## Mo2VSe5Te in #8, nanosheet, 1 layer thick
DFT (LDA) results
remark: doubtful: it includes the strain energy of another functional's geometry
formation energy: -0.5 eV per atom

## Pt5Ag in P4/mmm, (110) surface, 3.9 Å film
DFT-PBEsol results
work function: 5.7 eV

## MgTiFe4 in #216
PBEsol+DMFT results
largest lasting moment of a d shell in the paramagnet: 1.195 μB
largest instantaneous moment of a d shell: 2.103 μB

## RhGaSe3, neutral Ga vacancy in a sheet, 20-atom cell
TASK results
electron affinity: 5.6 eV

## AgAlO2 in #33, Ag-site Co (Co_Ag), on 1 of 8 sublattice sites
MS1 results
remark: doubtful: it includes the strain energy of another functional's geometry
substitution energy: -0.2 eV

## ZrTiPd in #123
DFT-PBEsol results
lowest optical phonon at the zone centre (negative if imaginary): 88.76 cm⁻¹

## Ag2InGaTe4 in #121
BEEF-vdW results
remark: doubtful: it includes the strain energy of another functional's geometry
formation energy: -0.3 eV per atom

## Zr4NiGa in P4/mcc, (101) surface, 8.2 Å film
DFT (LDA) results
density of states within about 0.2 eV of the Fermi level: 1.133 states/eV per atom

## MnFe2Co3Ni4 in #25
SevenNet-0 (machine-learned potential) results
formation energy: 0.0 eV per atom

## ZrTi2In5 in I4/mmm, (100) surface, 8.5 Å film
HSEsol results
remark: doubtful: it includes the strain energy of another functional's geometry
surface energy: 1.5 J/m²

## YF3 in #165, (0001) face, 3.5 Å thick film
AM05 results
ionization energy: 8.2 eV

## Pt3TeS4Se in #146
rVV10 results
elastic constant C33: 35.75 GPa
elastic constant C44: 27.16 GPa
Poisson's ratio (Hill average): 0.241